Computed values

film of rhombohedral KLaTe2(10-14) on cubic LaP(100) by r2SCAN+rVV10 → work of separation 0.56 J/m², shortest distance across 3.15 Å, interface dipole 0.25 eV
film of face-centered cubic Ag(111) on monoclinic BeP2(110) by r2SCAN+rVV10 (remark: this method failed a lab check: work of separation) → work of separation 1.08 J/m²
RuAl(110)/CoSi2(111) interface by r2SCAN+rVV10 → spacing 1.94 Å
film of monoclinic NbTe2(20-1) on cubic ZnS(100) by r2SCAN+rVV10 → shortest distance across 2.91 Å, interface dipole -0.32 eV
film of trigonal BaMg2P2(0001) on cubic CdSe(111)A by r2SCAN+rVV10 → work of separation 1.14 J/m², shortest distance across 2.66 Å, interface dipole -0.66 eV
film of tetragonal Zr9S2(001) on CrB-type TaB(010) by r2SCAN+rVV10 → work of separation 5.00 J/m², shortest distance across 2.64 Å, contact potential -0.76 eV
film of tetragonal TaO2(100) on cementite-type Cr3C(010) by r2SCAN+rVV10 → work of separation 3.08 J/m², shortest distance across 1.81 Å, contact potential -0.23 eV
film of tetragonal Ga2AsP(112) [zincblende (110)] on tetragonal BaSrTi2O6(100) [perovskite (110)] by r2SCAN+rVV10 → work of separation 1.17 J/m², shortest distance across 1.96 Å, interface dipole 1.58 eV
B2 YbIn(110)/monoclinic ZrSe3(001) Schottky contact by r2SCAN+rVV10 with HSE06 band edges (remark: this method failed a lab check: a barrier's change between two metals on one substrate) → electron barrier -0.01 eV, hole barrier 0.96 eV
V3Pd/InGaAs2(001) stack by r2SCAN with HSE06 band edges (remark: this method failed its lab check) → electron barrier 0.02 eV, hole barrier 0.50 eV
film of cubic AlSb(110) on tetragonal GeO2(110) by r2SCAN+rVV10 → work of separation 1.50 J/m², shortest distance across 1.83 Å, interface dipole -0.99 eV
β-(In0.25Ga0.75)2O3/β-Al0.5In0.5GaO3 (substrate: β-(In0.25Ga0.75)2O3(−201)) by a dielectric-dependent hybrid + SOC → electron barrier from the first layer into the second 0.268 eV, calculated first layer's gap 4.421 eV, calculated second layer's gap 4.595 eV
4H SiC(11-20)/monoclinic TaON(100) heterojunction by r2SCAN+rVV10 with HSE06 band edges → valence offset (film less substrate) 1.13 eV, conduction offset (film less substrate) 1.20 eV
Cu3Ta on amorphous Al2O3 by r2SCAN with HSE06 band edges (remark: a learned potential made the glass; doubtful) → hole barrier 4.349 eV
monolayer WSeS stacked on monolayer SbI3 by r2SCAN+rVV10 → binding energy 12.58 meV/Å², spacing 3.591 Å, interface dipole 0.055 eV
MgSSe (6.25% Se)/CdMgS (18.75% Cd) (substrate: GaAs(001)) by HSE06 + SOC → electron barrier from the first layer into the second -0.375 eV, hole barrier from the first layer into the second -0.084 eV, calculated first layer's gap 4.348 eV, calculated second layer's gap 3.889 eV